Calculated properties

We ran PBEsol on InGa4Al(100) (C2/m) (film thickness 6.8 Å) and found that its average nearest-neighbour interatomic distance is 2.718 angstrom, its geometric slab thickness excluding atomic radii is 5.395 angstrom and its minimum atomic pair distance r_min is 2.638 angstrom.

When La2NBi(100) (P4/nmm) (film thickness 4.8 Å) is calculated with r²SCAN, the average nearest-neighbour interatomic distance is 2.482 angstrom, the geometric slab thickness excluding atomic radii is 2.660 angstrom and the minimum atomic pair distance r_min is 2.226 angstrom.